First-principles data

formula, case, method, remark, d_TS(Ru–O) of the bond formed in the reaction [Å], d_TS(Ru–C) of the bond cleaved in the reaction [Å], lower limit on the imaginary-mode wavenumber at the TS [cm-1]
"SiOCH model surface of methylated a-SiO2 (2.8 Si-CH3/nm², 1.4 OH/nm²)", "reaction Ru(tmm)(CO)3 → Ru(tmm)(CO)2* + CO (Ru(tmm)(CO)3 = tricarbonyl(trimethylenemethane)ruthenium), 1.45 nm² cell", r2SCAN+rVV10, one patch of a glass that a learned potential made; the slab may have a lower form, 2.69, 2.66, 109